Computed values

4H-SiC in P63mc, vanadium (V, which isn't a vacancy) on Si's site next to a vacancy of Si, 4H polytype, charge -1, spin 1, on the hexagonal site of Si and the quasi-cubic site of Si, about Cs symmetry, nucleus: Si with 4 C at 1.84 to 1.90 Å, 1.84 Å from the atom with the most spin
functional: DD-PBE0 on HSE06 geometries
remark: the isotropic part lacks core polarization
²⁹Si Fermi contact term: 12.3 MHz
axial spin-dipolar term b of the ²⁹Si A-tensor (A∥ = a_iso + 2b): 0.13 MHz

diamond cubic Si in Fd-3m, Au on Si's site next to Se on Si's site, charge +1, spin 1, about C3v symmetry, nucleus: Si with 4 Si at 2.35 to 2.36 Å, 5.92 Å from the atom with the most spin, mean of 6 alike
functional: PBEsol on HSE06 geometries
remark: the ground state is unsure; the isotropic part lacks core polarization
²⁹Si Fermi contact term: -10.8 MHz
axial spin-dipolar term b of the ²⁹Si A-tensor (A∥ = a_iso + 2b): -2.21 MHz